Compound, Case, Functional, Remark, Result
"SiO2 (amorphous, 4.1 surface F per nm²)", "(1-ethyl-1,4-cyclohexadiene)(ethylbenzene)ruthenium adsorbed, 1.45 nm² periodic slab, gas held at 10 Pa", transition-state theory on rev-vdW-DF2//r2SCAN+rVV10, not checked against measurements; crowded by its periodic images; one patch of a glass that a learned potential made; the slab has a lower form, "log10 of the equilibrium fractional coverage by the intact molecule, ignoring reactions (250 °C) -8.1"
a-MoO3 surface (4.1 OH nm⁻²) representing the native oxide of molybdenum, "bis(ethylcyclopentadienyl)ruthenium adsorbed on a full inhibitor layer of aniline (bound by aniline + OH* → C6H6N* + H2O; 2.7 per nm²), less one molecule per cell,, surface cell area 1.46 nm²", r2SCAN+rVV10, not checked against measurements; one patch of a glass that a learned potential made, molecular adsorption energy (negative if bound) -0.97 eV
bare W(110), "reaction MoCl5 → MoCl4* + Cl* at a full inhibitor layer of phenol (bound by phenol → C6H5O* + ½ H2; 2.7 per nm²), less one molecule per cell,, 1.48 nm² cell, gas at 10 Pa", transition-state theory on r2SCAN+rVV10, not checked against measurements; with estimated vibrations, log10 of the prefactor of the reaction from the adsorbed state in s⁻¹ (400 °C) 13.2; log10 of the rate constant of the reaction from the adsorbed state in s⁻¹ (400 °C) 11.8
"H/Si0.5Ge0.5(100)-(2×1) (two H per dimer, one on each atom)", "reaction Si-H* + HfCp(NMe2)3 → Si-Hf(C5H5)(NMe2)2* + HNMe2 (HfCp(NMe2)3 = (cyclopentadienyl)tris(dimethylamido)hafnium), surface cell area 1.22 nm²", optB88-vdW//r2SCAN+rVV10, not checked against measurements; one random arrangement of the alloy, reaction energy (from the separated reactants to the adsorbed products) -0.73 eV; reaction energy (from the separated reactants to the separated products) -0.26 eV; desorption energy of the gaseous product 0.47 eV
a-Al2O3 (7.2 OH/nm²), "reaction GaCl3 → GaCl2* + Cl* at a full inhibitor layer of aniline (bound by aniline + OH* → C6H6N* + H2O; 4.5 per nm²), surface cell area 1.11 nm²", rev-vdW-DF2//r2SCAN+rVV10, not checked against measurements; one patch of a glass that a learned potential made; the slab has a lower form, "transition-state energy (relative to the separated reactants) 0.63 eV; activation barrier (from the adsorbed state) 1.12 eV; shift of the transition-state energy by the inhibitor (inhibited less uninhibited surface, each at its best site) 2.11 eV"
bare Cu(111) surface, "reaction [C4H8S]H* + RuO4 → [C4H8S]ORuO2(OH)* at a full inhibitor layer of butanethiol (bound by BuSH → C4H9S* + ½ H2; 6.1 per nm²), 1.48 nm² periodic slab, gas held at 10 Pa", transition-state theory on r2SCAN+rVV10, "not checked against measurements; an unconfirmed saddle; the adsorbed precursor is ionized, so this holds only at about one per cell; with estimated vibrations", log10 of the prefactor of the reaction from the adsorbed state in s⁻¹ (250 °C) 11.6; log10 of the rate constant of the reaction from the adsorbed state in s⁻¹ (250 °C) 0.0
a-HfO2 (6.7 OH/nm²), "reaction O-H* + HfCp(NMe2)3 → O-Hf(C5H5)(NMe2)2* + HNMe2 (HfCp(NMe2)3 = (cyclopentadienyl)tris(dimethylamido)hafnium) at a full inhibitor layer of benzotriazole (bound by benzotriazole + OH* → C6H4N3* + H2O; 4.2 per nm²), 1.19 nm² periodic slab, gas held at 10 Pa", transition-state theory on r2SCAN+rVV10, "not checked against measurements; a surface atom is drawn up, over an unknown barrier; from a constrained structure, not a true saddle; one patch of a glass that a learned potential made; with estimated vibrations", log10 of the rate constant of the reaction from the adsorbed state in s⁻¹ (250 °C) -34.8
clean TiN(100) surface, "tricarbonyl(trimethylenemethane)ruthenium adsorbed on a full inhibitor layer of diethyl disulfide (bound by Et2S2 → 2 C2H5S*; 2.8 per nm²), less one molecule per cell,, surface cell area 1.78 nm²", optB88-vdW//r2SCAN+rVV10, not checked against measurements, molecular adsorption energy (negative if bound) -0.90 eV
"disordered RuO2 layer on Ru(0001), with 3.8 OH per nm² (a model of ruthenium's native oxide)", "reaction MoCl5 → MoCl4* + Cl* at a full inhibitor layer of butanethiol (bound by BuSH + OH* → C4H9S* + H2O; 3.8 per nm²), less one molecule per cell,, surface cell area 1.57 nm²", optB88-vdW//r2SCAN+rVV10, not checked against measurements; its electronic state is in doubt; one patch of a glass that a learned potential made; the reference layer relaxed to a lower form, reaction energy (from the separated reactants to the adsorbed products) -1.28 eV
bare (001) face of TiSi2 in the C54 structure (Strukturbericht notation), "reaction Mo(PhEt)2 → C16H19Mo* + H* (by C-H scission; Mo(PhEt)2 = bis(ethylbenzene)molybdenum), 1.57 nm² periodic slab, gas held at 10 Pa", transition-state theory on r2SCAN+rVV10, this method missed its lab check on sticking probabilities; a higher saddle may lie on the way; a structure isn't fully relaxed; assumes that the H is carried off; crowded by its periodic images; the adsorbed molecule has a nearly broken bond; the slab has a lower form, "log10 of the net rate per site in s⁻¹, ignoring competing reactions (150 °C) 4.2; log10 of the net rate per site in s⁻¹, ignoring competing reactions (250 °C) 4.1; log10 of the net rate per site in s⁻¹, ignoring competing reactions (350 °C) 4.1; log10 of the net rate per site in s⁻¹, ignoring competing reactions (450 °C) 4.0"
bare Ru(0001) surface, "reaction Hf(NMe2)4 → C8H23HfN4* + H* (by C-H scission; Hf(NMe2)4 = tetrakis(dimethylamido)hafnium) at a full inhibitor layer of 1,3-diisopropylimidazol-2-ylidene (bound by IiPr → C9H15N2* + ½ H2; 1.9 per nm²), less one molecule per cell,, surface cell area 1.57 nm²", r2SCAN+rVV10, -, reacting C-H distance at the transition state 1.44 Å; reacting H-Ru distance at the transition state 1.69 Å; reacting C-Ru distance at the transition state 2.27 Å
clean p(2×2)-reconstructed Ge(100) surface with asymmetric dimers, "reaction Si3H8 → Si2H5* + SiH3*, surface cell area 1.28 nm²", r2SCAN+rVV10, -, length of the new Si-Ge bond in the product (shorter of two) 2.38 Å; length of the new Si-Ge bond in the product (longer of two) 2.39 Å
amorphous WO3 with 4.1 OH per nm² (a model of tungsten's native oxide), "reaction [C4H9O3P]H* + MoO2Cl2 → [C4H9O3P]MoO2Cl* + HCl at a full inhibitor layer of butylphosphonic acid (bound by BuPO3H2 + OH* → PC4H10O3* + H2O; 1.4 per nm²), less one molecule per cell,, 1.46 nm² cell, gas at 10 Pa", transition-state theory on rev-vdW-DF2//r2SCAN+rVV10, "not checked against measurements; a lower path may exist; from a constrained structure, not a true saddle; one patch of a glass that a learned potential made; the products lie above the transition state; with estimated vibrations", Arrhenius activation energy of the reaction from the adsorbed state (400 °C) 0.69 eV; log10 of the rate constant of the reaction from the adsorbed state in s⁻¹ (400 °C) 8.1; log10 of the reaction probability per collision (400 °C) -5.2
clean distorted cubic-phase TaN(100), "pentakis(dimethylamido)tantalum adsorbed on a full inhibitor layer of aniline (bound by aniline → C6H6N* + ½ H2; 3.9 per nm²), 1.54 nm² periodic slab, gas held at 10 Pa", transition-state theory on r2SCAN+rVV10, not checked against measurements; its electronic state is in doubt; the ideal slab's distortion is peculiar to this cell; with estimated vibrations, "log10 of the equilibrium fractional coverage by the intact molecule, ignoring reactions (250 °C) -9.7"
"hydroxylated wurtzite ZnO(0001), with 5.6 bridging OH per nm²", "reaction [C6H5N]H* + Hf(NMe2)4 → [C6H5N]Hf(NMe2)3* + HNMe2 (Hf(NMe2)4 = tetrakis(dimethylamido)hafnium) at a full inhibitor layer of aniline (bound by aniline + OH* → C6H6N* + H2O; 4.9 per nm²), 1.44 nm² cell", optB88-vdW//r2SCAN+rVV10, "not checked against measurements; from a constrained structure, not a true saddle; the polar slab has an unscreened field", transition-state energy (relative to the separated reactants) 6.88 eV; activation barrier (from the adsorbed state) 7.75 eV
hydroxylated monoclinic ZrO2(-111) with 4.5 bridging OH nm⁻², "reaction O-H* + Mo(cht)(CO)3 → O-Mo(CO)3(cht·H)* (Mo(cht)(CO)3 = tricarbonyl(cycloheptatriene)molybdenum), 1.33 nm² periodic slab, gas held at 10 Pa", transition-state theory on rev-vdW-DF2//r2SCAN+rVV10, "this method missed its lab check on sticking probabilities; a lower, reacted state exists; includes a rearrangement of the surface; the product can fall back, so it assumes a further step that takes 1 s", "log10 of the net rate per site in s⁻¹, ignoring competing reactions (150 °C) -9.8; log10 of the net rate per site in s⁻¹, ignoring competing reactions (250 °C) -10.8; log10 of the net rate per site in s⁻¹, ignoring competing reactions (350 °C) -11.4; log10 of the net rate per site in s⁻¹, ignoring competing reactions (450 °C) -11.9"
w-CoO(0001) with a bridging OH density of 5.7 × 10¹⁴ cm⁻² (Co native oxide model), "reaction O-H* + Hf(NMe2)4 → O-Hf(NMe2)3* + HNMe2 (Hf(NMe2)4 = tetrakis(dimethylamido)hafnium) at a full inhibitor layer of 3-hexyne (bound by hexyne + H* → C6H11*; 2.8 per nm²), less one molecule per cell,, surface cell area 1.40 nm²", optB88-vdW//r2SCAN+rVV10, not checked against measurements; this method nearly closes the oxide's gap, reaction energy (from the separated reactants to the adsorbed products) -2.28 eV
"amorphous Ta2O5 carrying chemisorbed O-MoO2(acac)* (from MoO2(acac)2 + O-H*, Hacac eliminated), 4.7 OH per nm²", "reaction MoO2(acac)* + H2 → MoHO2* + Hacac, 1.27 nm² periodic slab, gas held at 10 Pa", transition-state theory on HSE06-D3(BJ)//r2SCAN+rVV10, not checked against measurements; one patch of a glass that a learned potential made; the precursor's own reaction is doubtful; the reference surface relaxed to a lower form; the slab has a lower form, "log10 of the net rate per site in s⁻¹, ignoring competing reactions (150 °C) -12.3; log10 of the net rate per site in s⁻¹, ignoring competing reactions (250 °C) -9.3; log10 of the net rate per site in s⁻¹, ignoring competing reactions (350 °C) -7.4; log10 of the net rate per site in s⁻¹, ignoring competing reactions (450 °C) -6.0"
"bare NiSi(010), in the setting Pnma, whose b is the shortest axis versus amorphous Si3N4 with 4.3 NH2 and 4.3 NH per nm²", "initial uptake of MoF6 with no inhibitor, precursor partial pressure 10 Pa", transition-state theory on rev-vdW-DF2//r2SCAN+rVV10 (no better than guessing on published processes), "this method missed its lab check on sticking probabilities; first steps on ideal surfaces, not a film's selectivity; one patch of a glass that a learned potential made; the slab has a lower form; this approach missed its lab check on selectivity; uptake on NiSi(010) may be too high", log10 of the uptake rate on NiSi(010) over that on Si3N4 (250 °C) 2.2; log10 of the uptake rate on NiSi(010) over that on Si3N4 (400 °C) 2.9
bare Ir(111) surface, "reaction Hf(NMe2)4 → C8H23HfN4* + H* (by C-H scission; Hf(NMe2)4 = tetrakis(dimethylamido)hafnium) at a full inhibitor layer of (dimethylamino)trimethylsilane (bound by SiMe3(NMe2) → SiC5H14N* + ½ H2; 1.9 per nm²), 1.59 nm² periodic slab, gas held at 10 Pa", transition-state theory on rev-vdW-DF2//r2SCAN+rVV10, not checked against measurements; with estimated vibrations, Arrhenius activation energy of the reaction from the adsorbed state (250 °C) 1.13 eV; log10 of the rate constant of the reaction from the adsorbed state in s⁻¹ (250 °C) -3.2; log10 of the reverse rate constant in s⁻¹ (250 °C) 8.9; log10 of the reaction probability per collision (250 °C) -16.5